SG4 gives Ga substituting for Zn in TiCu4ZnAl2 [P4/mmm] (1 in 4) (remark: doubtful: it includes the strain energy of another functional's geometry) a substitution energy of 0.03 eV.